Computed values

gaseous InEt(hmds)⁻, singlet, anion of: (bis(trimethylsilyl)amido)(ethyl)indium / ωB97X-D3(BJ) / Hirshfeld charge on In 0.05 e / Hirshfeld (stockholder) charge of the coordinated ethyl group -0.38 e / Hirshfeld charge on the bis(trimethylsilyl)amido ligand -0.66 e
gaseous InMe(hfac), name: (hexafluoroacetylacetonato)(methyl)indium / ωB97X-D3(BJ) / Hirshfeld charge on In 0.45 e / Hirshfeld (stockholder) charge of the coordinated methyl group -0.11 e / Hirshfeld charge on the hexafluoroacetylacetonato ligand -0.35 e / Hirshfeld Nα − Nβ for the In atom 0.69 / methyl Hirshfeld spin population 0.24 / Hirshfeld spin population on the hexafluoroacetylacetonato ligand 0.07
gaseous In(OEt)3⁻, doublet, anion of: triethoxoindium / ωB97X-D3(BJ) / Hirshfeld charge on In 0.40 e / Hirshfeld charge on each ethoxo ligand -0.46 e / Hirshfeld Nα − Nβ for the In atom 0.73 / lowest Hirshfeld spin population on one ethoxo ligand 0.08 / highest Hirshfeld spin population on one ethoxo ligand 0.10
gaseous In(allyl)2, name: bis(allyl)indium / ωB97X-D3(BJ) / Hirshfeld charge on In 0.35 e / Hirshfeld charge on each allyl ligand -0.18 e / Hirshfeld Nα − Nβ for the In atom 0.59 / Hirshfeld spin population on each allyl ligand 0.20